r2SCAN predicts that the (11-20) surface of In4NPAs2 (R3m) (6.1 Å film) has an ionization energy of 5.20 eV.
r2SCAN gives the (101) surface of α-cristobalite-like CO2 (P41212) (9.9 Å film) an ionization energy of 9.82 eV.
LDA gives the (11-20) surface of In2GaAs3 (P3m1) (8.4 Å film) an ionization energy of 5.13 eV.
PBE+D4 gives a sheet of AlIn7Ga4Te2Se10 (remark: doubtful) an ionization energy of 5.70 eV.
PBEsol predicts that the (11-20) surface of rhombohedral GaLaO3 (R-3c) (11.1 Å film) has an ionization energy of 6.28 eV.
LDA gives an ultrathin sheet of CuI (P3m1) (3 layers) an ionization energy of 4.98 eV. As measured, CuI (F-43m) has an ionisation energy of 6 eV (photoemission threshold).
WC gives the (11-20) surface of AlInO3 (R3m) (8.1 Å film) an ionization energy of 6.55 eV.
PBEsol gives the (010) surface of InGaAl2S6 (Cm) (7.4 Å film) an ionization energy of 5.42 eV.